Computed values

When RbYSe2 in P63/mmc is calculated with r²SCAN+rVV10, the computed Eg (direct) is 3.07 eV.
We ran DFT (r2SCAN) on Zr4NiP in P4/mcc and found that its unscreened Drude plasma frequency ħω_p is 2.78 eV, its minimum unscreened ħω_p over polarizations is 2.56 eV, its energy of the lowest plasmon mode is 17.75 eV, its −Re(ε)/Im(ε) at a wavelength of 633 nm is 0.06, its αs (opaque sample) is 40 % and its luminous transmittance T_lum for a 10 nm thin film is 22 %.
When AlZnAg5 in Cmcm, #63 is calculated with DFT (r2SCAN), the closest Ag–Zn contact distance is 2.52 Å and the closest Ag–Al contact distance is 2.66 Å.
When NiNaCsH6 in P312, #149 is calculated with DFT (r2SCAN), the formation energy is -0.20 eV atom⁻¹.